First-principles data

Within optB88-vdW, substitutional Cl on the O site (4-fold site) in AsBiMg2O6 in Cmcm (1 in 24) (remark: doubtful: the moment doesn't fit the electron count, so bands are partly filled on this k-mesh) is found to have a net spin magnetization integrated over the cell of 0.526 μ_B and a maximum spin magnetic moment on a single atom of 0.107 μ_B.

Within PBEsol+U, a neutral K vacancy in K2N6NiO12Sr in Fm-3 (44-atom cell) is found to have a net spin magnetization integrated over the cell of 3 μ_B and a maximum spin magnetic moment on a single atom of 1.361 μ_B.

Within r2SCAN+D4, BBa4O7 in P1 (far pair) is found to have a net spin magnetization integrated over the cell of 2 μ_B and a maximum spin magnetic moment on a single atom of 0.084 μ_B.

Within DFT-PBEsol, substitutional Sn on the Ta site in beta-lithium orthotantalate (1 in 4) is found to have a net spin magnetization integrated over the cell of 1 μ_B and a maximum spin magnetic moment on a single atom of 0.242 μ_B.

Substitutional Sb on the Si site (site 1 of 2) in two-layer pseudowollastonite (calcium metasilicate) (1 in 6) was studied in DFT-r2SCAN, where its net spin magnetization integrated over the cell equals 1 μ_B and its maximum spin magnetic moment on a single atom equals 0.277 μ_B.

Substitutional Si on the P site in BrPZn2 in I-42d (1 in 10) was studied in DFT (LDA), where its net spin magnetization integrated over the cell equals 1 μ_B and its maximum spin magnetic moment on a single atom equals 0.404 μ_B.

Within PBEsol+SOC, substitutional N on the S site in CaPd3S4 in Pm-3n (1 in 16) (remark: doubtful: the moment doesn't fit the electron count, so bands are partly filled on this k-mesh) is found to have a net spin magnetization integrated over the cell of 0.862 μ_B, a maximum spin magnetic moment on a single atom of 0.376 μ_B and a largest single-atom μ_orb (magnitude) of 0.004 μ_B.

Within DFT-r2SCAN, substitutional Pb on the In site (site 2 of 2) in ordered In1.5Al1.5BN4 in Cmm2 (1 in 6) (remark: doubtful) is found to have a net spin magnetization integrated over the cell of 0.500 μ_B and a maximum spin magnetic moment on a single atom of 0.083 μ_B.

A neutral Cl vacancy in a sheet of CaCl2O4 (28-atom cell) was studied in optB88-vdW, where its net spin magnetization integrated over the cell equals 1 μ_B and its maximum spin magnetic moment on a single atom equals 0.479 μ_B.

Substitutional As on the S site in AgBaFS in P4/nmm (1 in 8) was studied in DFT-HSE06 (remark: doubtful), where its net spin magnetization integrated over the cell equals 1 μ_B.

Within DFT-r2SCAN, substitutional Mn on the Mg site in magnesium aluminate in I41/amd (1 in 4) is found to have a net spin magnetization integrated over the cell of 5 μ_B and a maximum spin magnetic moment on a single atom of 4.443 μ_B.

Within DFT-PBEsol, Fe substituting for Ga (site 2 of 3) in In3Ga3AlAs7 in Cm (1 in 9) (remark: doubtful: the moment doesn't fit the electron count, so bands are partly filled on this k-mesh) is found to have a net spin magnetization integrated over the cell of 4.218 μ_B and a maximum spin magnetic moment on a single atom of 3.065 μ_B.